Calculated properties

Sn<sub>4</sub>PbSe<sub>5</sub> (R-3m, No. 166); PBEsol; lowest optical phonon at the zone centre (negative if imaginary): 35.41 cm⁻¹
MgLiCsTe<sub>2</sub> (I-4m2, No. 119); WC; volume: 33 Å³/atom
Co<sub>4</sub>AgTi (F-43m, No. 216); MACE-MPA-0 (machine-learned potential); longitudinal speed of sound in a polycrystal: 5.643 km/s; transverse speed of sound in a polycrystal: 2.885 km/s; elastic Debye temperature: 412.0 K
Ca6InGaO2 (Fm-3m); r²SCAN; density of states within about 0.4 eV of the Fermi level: 0.520 states/eV per atom; highest zone-centre vibration of the computed cell: 335.9 cm⁻¹
In<sub>2</sub>Ge<sub>2</sub>ScGaTe<sub>6</sub> (C2, No. 5); r²SCAN; mean distance from Ga to its 6 nearest neighbours: 3.083 Å; mean distance from Sc to its 6 nearest neighbours: 2.963 Å
CdZn<sub>3</sub>O<sub>2</sub>S<sub>2</sub> (C2, No. 5); HSE06; computed band gap: 2.2 eV
Ag<sub>3</sub>Co<sub>2</sub> (R-3m, No. 166); HSE06 (remark: doubtful: it relaxed to a cell whose proportions differ from the given one's by over 8%); volume: 16 Å³/atom
SnK<sub>2</sub>Br<sub>4</sub> (C2/m, No. 12); PET-MAD-S 1.6 (machine-learned potential); shear modulus (Hill average): 7.27 GPa; Young's modulus (Hill average): 18.60 GPa; Poisson's ratio (Hill average): 0.280; longitudinal speed of sound in a polycrystal: 2.613 km/s; transverse speed of sound in a polycrystal: 1.445 km/s; elastic Debye temperature: 146.2 K